rhombohedral BAlAsSb in R3m; DFT-LDA; lowest optical phonon at the zone centre (negative if imaginary): 64.85 cm⁻¹
trigonal Zn$_{4}$S$_{2}$SeTe in P3m1; DFT-LDA; lowest optical phonon at the zone centre (negative if imaginary): 37.66 cm⁻¹
CoNi5Cu2Al8 in Cmmm; PET-OMat-S (machine-learned potential); lowest optical phonon at the zone centre (negative if imaginary): 67.58 cm⁻¹
monoclinic CuNi$_{3}$Sn$_{2}$Bi in Cm; PET-OMat-S (machine-learned potential); lowest optical phonon at the zone centre (negative if imaginary): 62.44 cm⁻¹
trigonal YSc$_{2}$N$_{3}$ in P-3m1; PET-MAD-S 1.6 (machine-learned potential); lowest optical phonon at the zone centre (negative if imaginary): 148.4 cm⁻¹
orthorhombic SnSi$_{2}$Ge$_{3}$ in Imm2, biaxially strained by +2.4% in the (001) plane, cell otherwise fixed; GGA-PBE; lowest optical phonon at the zone centre (negative if imaginary): 67.97 cm⁻¹
orthorhombic SnSi$_{5}$ in Imm2, biaxially strained by -3% in the (001) plane, cell otherwise fixed; PET-OMAD-S (machine-learned potential); lowest optical phonon at the zone centre (negative if imaginary): 70.69 cm⁻¹
Ti2Ga in P63/mmc, at 7.5 GPa; GGA-PBE; lowest optical phonon at the zone centre (negative if imaginary): 97.27 cm⁻¹
hexagonal La$_{2}$O$_{3}$ in P-3m1, +1.5% equibiaxial strain in (0001); revPBE; lowest optical phonon at the zone centre (negative if imaginary): 93.25 cm⁻¹; mean electronic relative permittivity: 4.746; long-wavelength refractive index (mean over directions): 2.179; birefringence (extraordinary less ordinary index): -0.017; vs expt.: unstrained La2O3 (P-3m1): electronic permittivity = 4 (from refractive index squared), refractive index = 2
α-CoSO$_{4}$, at a pressure of 1.5 GPa; PET-OMat-S (machine-learned potential); lowest optical phonon at the zone centre (negative if imaginary): 130.8 cm⁻¹
rhombohedral TiZr$_{2}$Se$_{6}$ in R-3; DFT-LDA; lowest optical phonon at the zone centre (negative if imaginary): 71.24 cm⁻¹
2H-Ge; r²SCAN; lowest optical phonon at the zone centre (negative if imaginary): 57.45 cm⁻¹
monoclinic TiSi$_{2}$O$_{6}$ in C2, +1.5% equibiaxial strain in (001); GGA-PBE; lowest optical phonon at the zone centre (negative if imaginary): 69.61 cm⁻¹
tetragonal Cd$_{2}$ZrTiO$_{4}$S$_{2}$ in I4mm; DFT-LDA; lowest optical phonon at the zone centre (negative if imaginary): -170.2 cm⁻¹
tetragonal TaMoCuAl$_{5}$ in P4/mmm; EAM (force field); lowest optical phonon at the zone centre (negative if imaginary): 74.08 cm⁻¹
tetragonal Cd$_{2}$SSe in P-4m2; PET-MAD-S 1.6+D3(BJ) (machine-learned potential); lowest optical phonon at the zone centre (negative if imaginary): 44.55 cm⁻¹
tetragonal MnCo$_{3}$ in P4/mmm; MEAM (force field); lowest optical phonon at the zone centre (negative if imaginary): 190.0 cm⁻¹
CuAlTe2 in I-42d; SevenNet-l3i5 (machine-learned potential); lowest optical phonon at the zone centre (negative if imaginary): 57.35 cm⁻¹
wurtzite GaAs in P6$_{3}$mc, +1.2% equibiaxial strain in (0001); GFN1-xTB (tight binding); lowest optical phonon at the zone centre (negative if imaginary): 47.83 cm⁻¹
trigonal MgZnO$_{2}$ in P3m1; GGA-PBEsol; lowest optical phonon at the zone centre (negative if imaginary): 130.8 cm⁻¹; mean electronic relative permittivity: 3.802; long-wavelength refractive index (mean over directions): 1.950
rhombohedral BaSrO$_{2}$ in R-3m, sheared by +0.75% between the [0001] and [11-20] axes; DFT-LDA; lowest optical phonon at the zone centre (negative if imaginary): 81.63 cm⁻¹; mean electronic relative permittivity: 4.207
orthorhombic AsTaSe$_{4}$ in Cmmm; MACE-MPA-0 (machine-learned potential); lowest optical phonon at the zone centre (negative if imaginary): -74.01 cm⁻¹
WCo2Al in P4/mmm, on the lattice of NbCo2Al; MACE-MPA-0 (machine-learned potential); lowest optical phonon at the zone centre (negative if imaginary): 104.5 cm⁻¹
orthorhombic GeSi$_{3}$ in Pmn2$_{1}$; r²SCAN; lowest optical phonon at the zone centre (negative if imaginary): 80.16 cm⁻¹
tetragonal MgNb$_{2}$O$_{6}$ in P-42$_{1}$m; SevenNet-0 (machine-learned potential); lowest optical phonon at the zone centre (negative if imaginary): -103.8 cm⁻¹
HfCr3N4 in Pm-3m; GGA-PBEsol (remark: not the ground state); lowest optical phonon at the zone centre (negative if imaginary): 132.6 cm⁻¹
trigonal Pb$_{2}$MgSeTe$_{2}$ in P-3m1; PET-OMat-S (machine-learned potential); lowest optical phonon at the zone centre (negative if imaginary): 42.02 cm⁻¹
tetragonal CoPtAl$_{2}$ in P4/mmm; GGA-PBE; lowest optical phonon at the zone centre (negative if imaginary): 117.4 cm⁻¹
orthorhombic Ta$_{2}$NiS$_{5}$ in Cmcm, -0.5% equibiaxial strain in (010); PET-OMAD-S+D3(BJ) (machine-learned potential); lowest optical phonon at the zone centre (negative if imaginary): 42.38 cm⁻¹
cubic Mg$_{2}$Pb in Fm-3m, +2% uniaxial strain parallel to [110]; GGA-PBEsol; lowest optical phonon at the zone centre (negative if imaginary): 164.6 cm⁻¹
trigonal TiS$_{2}$ in P-3m1, +1.5% equibiaxial strain in (0001); PBE+D3(BJ); lowest optical phonon at the zone centre (negative if imaginary): 150.6 cm⁻¹
rhombohedral GaAlO$_{3}$ in R32; DFT-LDA; lowest optical phonon at the zone centre (negative if imaginary): 202.3 cm⁻¹; mean electronic relative permittivity: 3.697; long-wavelength refractive index (mean over directions): 1.923; birefringence (extraordinary less ordinary index): -0.027